Calculated properties

crystal & symmetry & system & functional & result \\
\hline
YIn5AlN7 (yttrium indium aluminum nitride) & No. 160 & biaxial ε_∥ = +2%, (0001) plane & evGW0@r²SCAN & calculated electronic band gap 1.06 eV \\
GaNb4C2As & No. 187 & - & r2SCAN meta-GGA & DOS near E_F (about ±0.2 eV) 0.330 states/eV per atom \\